First-principles data

| compound | symmetry | case | method | result | observed |
|---|---|---|---|---|---|
| Ru5Cu2Al7 | P4/mmm | +2.4% biaxial strain in the (001) plane | DFT-PBEsol | strain energy 15.04 meV/atom; mean biaxial stress (tension positive) 7.615 GPa | - |
| orthorhombic CdSnO3 (cadmium metastannate) | Pnma | +2.25% axial strain along [010] at fixed cross-section | DFT-r2SCAN | hole effective mass (harmonic mean over directions) 2.084 m_e; strain energy 4.854 meV/atom; uniaxial normal stress (compression negative) 5.979 GPa | - |
| trigonal PtAs2 (platinum diarsenide) | P-3m1 | - | r²SCAN+D3(BJ) | theoretical energy gap 0.0 eV | PtAs2 (Pa-3): band gap = 0.55 eV |
| TiNb | Cmmm | - | MACE-MPA-0 (machine-learned potential) | volume per atom 18 Å^3/atom | - |